Calculated properties

alpha-quartz SiO₂, O-site N adjacent to the F interstitial, charge -1, spin 1/2, about C1 symmetry, nucleus: Si with 3 O at 1.62 to 1.63 Å and 1 N at 1.69 Å, 1.69 Å from the atom with the most spin | HSE06 | Voronoi atomic spin population ρ 0.025 electrons | s-orbital spin population in the atom's PAW sphere -0.003 electrons | Nd↑ − Nd↓ in the atom's PAW sphere 0.012 electrons
Cl-covered Si(110), neutral As atom on Si's site, 1.25 nm² cell | rev-vdW-DF2//r2SCAN+rVV10 (remark: r2SCAN+rVV10 missed its lab check; includes the strain of a crowded layer) | ΔE_seg from layer 6 to the surface layer, negative when the atom prefers the surface layer 0.25 eV | segregation energy, 6th atomic layer → 2nd atomic layer (negative = favourable) 0.03 eV | 6th-to-3rd-layer segregation energy, negative when segregation is favoured 0.04 eV | E_seg, 6th → 4th layer (negative if favorable) 0.00 eV | segregation energy from the sixth atomic layer to the top atomic layer, with that site's Cl gone to the gas as ½ Cl2 (negative if favourable) 0.10 eV
F_Si in IrSi(011) (Si termination, depth 1.5 Å), lattice constants ordered b < a < c | RPBE on rescaled rev-vdW-DF2 geometries (remark: the same calculation in rev-vdW-DF2 missed its lab check on pure metals; metastable, as a structure with a displaced host atom lies over 1 eV lower) | incorporation energy of F in place of Si (F supplied by gaseous HF minus ½ H₂, displaced atom going to crystalline Si) 4.49 eV | ΔE_seg (this site minus the equivalent site at 4.5 Å depth) -0.17 eV
Au (Fm3̄m, #225), H interstitial | RPBE (remark: not checked against measurements) | site energy of H relative to its most favourable site, E_f − E_f,min 0.00 eV
reaction Rh(Cp)* + H* → Rh* + CpH* on Si-terminated MnP-type RhSi(011) (axes b < a < c) | optB88-vdW//rev-vdW-DF2 (remark: the same calculation in rev-vdW-DF2 missed its lab check; the path may rise further; only an estimate, as no saddle converged) | activation barrier with respect to the separately adsorbed reactants 2.32 eV
oxygen vacancy in amorphous In–Ga–Zn–O (In:Ga:Zn = 3:2:1), 174-atom supercell, sample 8, EF at the CBM, referenced to ½O₂ | HSE06 (relaxed in HSE06) (remark: a learned potential made the glass; not checked against measurements) | E_f + Em (lowest formation energy, long-range migration barrier), q = +2 3.52 eV
low-density a-InGaZnO₄ (ρ = 5.24 g/cm³), O atom (bonded to 2 In and 2 Zn; 3.77 Å from the defect) at interstitial H (charge -1; as a hydroxyl; nearest metals Ga at 2.4 Å, Zn at 2.5 Å, Ga at 3.1 Å, Ga at 3.6 Å and Zn at 3.6 Å) | HSE06 on r2SCAN geometries (remark: such values missed their lab check; a learned potential made the glass; it may ionize in a larger cell; metals trap two of the electrons, and in HSE06 such forms are almost never as stable as charge +1; includes a lasting rearrangement of the glass; the sign means little, as η is near 1) | oxygen-17 quadrupolar coupling C_Q 2.49 MHz
amorphous Al₂O₃ with 7.2 OH/nm², bis(cyclopentadienyl)dihydridomolybdenum adsorbed on a full inhibitor layer of acetylacetone (enol) (bound by Hacac + OH* → C5H7O2* + H2O; 3.6 per nm²), less one molecule per cell,, surface cell area 1.11 nm² | optB88-vdW//r2SCAN+rVV10 (remark: not checked against measurements; one patch of a glass that a learned potential made; the slab has a lower form) | molecular adsorption energy (negative if bound) -0.83 eV
ZrO₂(1̄11) (monoclinic, clean surface), surface O atom (bonded to 3 Zr, and to Hf of the adsorbate; 0.4 Å below the adsorbate-free surface's top heavy atom) beside intact adsorbed Hf(NEtMe)4, adsorbate coverage of 0.75 per nm² | r2SCAN+rVV10 | smallest bonded O–Zr distance 2.20 angstrom | longest O–Zr bond length 2.36 angstrom | distance from surface O to the bonded Hf atom of the adsorbate 2.37 angstrom
gas-phase reaction Li(Me-amd) + H2O → Li(OH) + HMe-amd, Me-amd: N,N'-dimethylacetamidinato | CCSD(T)//PBE0-D3(BJ) (remark: not checked against measurements) | reaction enthalpy at 298 K 38.7 kJ/mol
pair of neutral Se and Te atoms in vacuum, lowest-energy electronic state found | scalar-relativistic r2SCAN | E(next) − E(lowest) for the electron configurations found at R = 0.7 Å 0.70 eV
HBr/AlN(101̄0) adsorption system with a bare substrate, coverage 1.08 per nm², reacted: split into Br (on Al) and H (on N), 1 Br-H bond opened | r2SCAN+rVV10 (remark: not checked against measurements; other products may be lower) | reactive adsorption energy relative to the gas-phase molecule (negative = exothermic) -3.52 eV